Simulation summary

formula & functional & remark & per-path rate constant for hopping in the lowest-barrier direction at 25 °C [s⁻¹] & per-path rate constant for hopping in the lowest-barrier direction at 100 °C [s⁻¹] & per-path rate constant for hopping in the lowest-barrier direction at 250 °C [s⁻¹] & per-path rate constant for hopping in the lowest-barrier direction at 400 °C [s⁻¹] \\
\hline
a single Co adatom on Cu(100) with Ni in a quarter of its top layer & transition-state theory on RPBE with r2SCAN+rVV10's prefactor & not checked against measurements; the added element's arrangement is assumed & 0.12 & 63 & 79000 & 4.1e+06 \\